Calculated properties

formula  symmetry  case  functional  remark  result
atomic B on the Si-terminated NbSi2(10-12) surface  -  1.0 B atoms/nm², most stable site  r2SCAN+rVV10 on rescaled rev-vdW-DF2 geometries  the same calculation in rev-vdW-DF2 missed its lab check on pure metals  binding energy of B to the surface with respect to gaseous BH3 minus 3/2 H2 (negative when exothermic) -1.16 eV
SiH2I2* → SiHI2* + H* on Si-terminated PtSi(011) (b < a < c) with 5.1 F nm⁻² preadsorbed  -  1.58 nm² cell  r2SCAN+rVV10//rev-vdW-DF2  the same calculation in rev-vdW-DF2 missed its lab check on clean surfaces' barriers; it binds differently on the clean surface  change in transition-state energy from the clean surface, with both energies relative to the gas 0.21 eV
O vacancy near the interface of a-SiO2 on ML MoS2  -  6.1 Å into the amorphous SiO2 from interface 1, at a site bonded to 2 Si  HISS  one site in one model; the same calculation in HSE06 missed its lab check  effective correlation energy U (negative for negative-U behavior), charge state +1 -0.57 eV
Nb(110) (clean surface)  -  Cl atom (in Cl4Mo; bonded to Mo, and to 3 Nb of the surface; one of 4 alike) of the adsorbed product of the step MoCl5 → MoCl4* + Cl*, coverage 0.81 per nm²  r2SCAN ΔSCF on r2SCAN+rVV10 geometries  its lab check passed, but had no case like this; the product may have lower forms  Cl 2p3/2 core-level binding energy (CLBE, Fermi-level reference, aligned to one measured peak) 200.02 eV
hydroxylated bixbyite Y2O3(111), with 3.1 bridging OH per nm²  -  etch step *Y + *OH + HCl(g) + H2O(g) → *Y-Cl + H2O(g) + H2O(g) (HCl turning OH into H2O, with H2O as the proton's relay), 1.94 nm² cell  r2SCAN+rVV10  -  equilibrium length of the newly formed Y-Cl bond in the optimized product structure 2.95 angstrom
diamond cubic Si  Fd-3m  S on Si's site next to Te on Si's site, in its lowest form at each charge  DD-r2SCAN  -  lowest principal value of the elastic dipole tensor for q = +2, EF = E_VBM (positive = expansive) 3.4 eV; P2 (principal elastic dipole components ordered P1 ≤ P2 ≤ P3, positive = expansive), q = +2, EF = E_VBM 3.4 eV; largest principal value of the elastic dipole tensor in charge state +2 with the Fermi level at the VBM (positive for lattice expansion) 18.1 eV
clean InAs(001)-β2(2×4)  -  reaction H2O(g) → OH* + H* (dissociative adsorption) at the two atoms of one dimer (bare As and bare As), the dimer is a top one, 2.96 nm² cell  r2SCAN+rVV10  not checked against measurements; the adsorbed state is at another site  reactant adsorption energy (negative if bound) -0.83 eV
diffusion of the pair of substitutional Al and a vacancy on Ta sites along the (11-22) twin boundary in WC-type TaN  -  -  r²SCAN  not checked against measurements  activation energy for migration along [1-100] 2.68 eV; activation energy for migration along [11-2-3] 2.63 eV